DFT results

r2SCAN+rVV10 gives rhombohedral BaPbB₂O₆ (space group R3̄, rhombohedral) a crystallographic density Dx of 5.66 g/cm3, an energy relative to competing phases of 6 meV atom⁻¹ and an atomization energy per atom of 5.87 eV/atom. DFT (r2SCAN) gives trigonal BeMgNH (space group P3m1, trigonal) a crystallographic density Dx of 2.40 g/cm3, an energy relative to competing phases of 119 meV atom⁻¹ and an atomization energy per atom of 3.90 eV/atom. DFT (r2SCAN) predicts that cubic cobalt vanadium silicide (Co₂VSi) (space group F4̄3m, cubic) has a crystallographic density Dx of 7.11 g/cm3, an atomization energy per atom of 4.89 eV/atom and a DOS(EF) of 0.882 per eV per atom. DFT (r2SCAN) gives Mg2Zr4C5 (space group P-3m1) a crystallographic density Dx of 5.41 g/cm3, an energy relative to competing phases of 143 meV atom⁻¹, an atomization energy per atom of 6.43 eV/atom and a DOS(EF) of 0.12 per eV per atom. DFT (r2SCAN) predicts that tetragonal calcium copper nitride (CaCuN) (space group P4/mmm, tetragonal) has a crystallographic density Dx of 4.26 g/cm3, an atomization energy per atom of 4.16 eV/atom and a DOS(EF) of 0.151 per eV per atom. r2SCAN+rVV10 gives cubic intermetallic Pd₃Ga₄Sn₃ (space group Im3̄m, cubic) a crystallographic density Dx of 8.36 g/cm3, an energy relative to competing phases of 128 meV atom⁻¹, an atomization energy per atom of 3.86 eV/atom and a DOS(EF) of 0.47 per eV per atom. DFT (r2SCAN) gives rhombohedral barium nitride (Ba₂N) (space group R3̄m, rhombohedral) (spin-restricted) a crystallographic density Dx of 4.49 g/cm3, an atomization energy per atom of 3.54 eV/atom and a DOS(EF) of 0.579 per eV per atom. DFT (r2SCAN) gives monoclinic copper magnesium gallium chloride (CuMgGaCl₆) (space group Cc, monoclinic) a crystallographic density Dx of 1.82 g/cm3 and an atomization energy per atom of 3.20 eV/atom. r2SCAN+rVV10 gives CuZrTe2 (space group P3m1) a crystallographic density Dx of 6.72 g/cm3, an energy relative to competing phases of 217 meV atom⁻¹, an atomization energy per atom of 4.36 eV/atom and a DOS(EF) of 0.43 per eV per atom. Measurements on V2N (P-31m) find a density of 5.99 g/cm³ (specific gravity). DFT (r2SCAN) predicts that hexagonal V₂N has a crystallographic density Dx of 6.21 g/cm3, an energy relative to competing phases of -119 meV atom⁻¹, an atomization energy per atom of 5.80 eV/atom and a DOS(EF) of 0.51 per eV per atom. r2SCAN+rVV10 predicts that monoclinic lanthanum indium fluoride (LaInF₆) (space group P2₁/m, monoclinic) has a crystallographic density Dx of 5.28 g/cm3 and an atomization energy per atom of 5.17 eV/atom. DFT (r2SCAN) gives hexagonal mercury titanium nitride (HgTiN₂) (space group P6₃/mmc, hexagonal) a crystallographic density Dx of 8.79 g/cm3, an atomization energy per atom of 4.26 eV/atom and a DOS(EF) of 0.019 per eV per atom.